First-principles data

Crystal & Case & Theory & Result \\
\hline
gas-phase reaction HfCp2Cl2 + Si(OSiH3)3 → HfCp2Cl + SiCl(OSiH3)3 & second reactant: a molecular model of an E′ centre, which is a threefold Si with an unpaired electron; surface modeled: silica & ωB97X-D3(BJ) & R_Hf–Cl (reacting bond in reactant 1) 2.41 Å; Hf–Cl Mayer bond order in the first reactant (reacting bond) 1.03; Hf partial charge in the first reactant (Hirshfeld scheme) 0.51 e \\
entrance-channel complex of the gas-phase Hf(OH)₃Cl + H₂O → Hf(OH)₄ + HCl protolysis & 2S+1 = 1 & ωB97X-D3(BJ) & Hf-Cl bond length (bond that breaks during the reaction) 2.42 Å; Mayer bond order of the reaction's scissile Hf–Cl bond 0.91; H-O bond length (bond that breaks during the reaction) 0.97 Å; Mayer bond order of the reaction's scissile H–O bond 0.95; r_Hf–O (bond formed during the reaction) 2.40 Å; Hf-O Mayer bond order (bond formed by the reaction) 0.31 \\